DFT results

* tetragonal Ru2Al3 (space group #139), vacancy-assisted iridium migration, on Ru's site, paired with a vacancy of Ru: r²SCAN Bader atomic charge of iridium in the transition-state configuration -2.50 e, m_Ir at the TS 0 Bohr magnetons, relaxation volume at the saddle point 5.0 Å3, closest Ir-Al contact in the saddle-point configuration 2.34 angstrom
* amorphous BN (sp²-bonded) containing one interstitial Ir atom, charge +1, mean over cells: r²SCAN (remark: the glass is a bond-switching model; the guest binds to a flaw of the glass in some cells) Bader charge of Ir at the start of migration 0.41 e, net magnetic moment (spin) before the hop 0.0 Bohr magnetons, nearest-neighbour distance of Ir in the initial state of migration 2.00 angstrom, strain energy of the glass in the initial state of migration 0.80 eV
* iridium interstitial in amorphous SrTiO3, charge -1, mean over cells' lowest sites: r²SCAN (remark: a learned potential made the glass) Bader charge of Ir -0.46 e, total spin moment M_tot 0.0 Bohr magnetons
* iridium interstitial in amorphous ZrO2, charge +2, mean over cells' lowest sites: r²SCAN (remark: a learned potential made the glass) Bader charge of Ir 0.92 e, total spin moment M_tot 1 Bohr magnetons
* an extra Ir atom in densified amorphous SiO2, charge -1, mean over cells' lowest sites: r²SCAN (remark: the glass is a bond-switching model) Bader charge of Ir -0.79 e, total spin moment M_tot 0.0 Bohr magnetons
* MoN (space group Pnma), interstitial Ir: r²SCAN Bader charge on Ir 0.16 e, Ir magnetic moment 0 Bohr magnetons, defect relaxation volume 22.7 Å3, nearest Ir–N separation 1.91 angstrom, nearest Ir–Mo separation 2.45 angstrom